DFT results

When MgZn₂Ga (P4/mmm, no. 123) is calculated with r²SCAN, the abs(C_Q) for Ga is 9.63 MHz and the highest Ga NQR frequency is 4.82 MHz.